When Pd$_{5}$Pt$_{3}$Se$_{8}$ (space group P1) is calculated with LDA (remark: doubtful: it includes the strain energy of another functional's geometry), the ΔE$_{mix}$ vs. P42/m PdSe and P42/m PtSe is -2.001 meV atom⁻¹.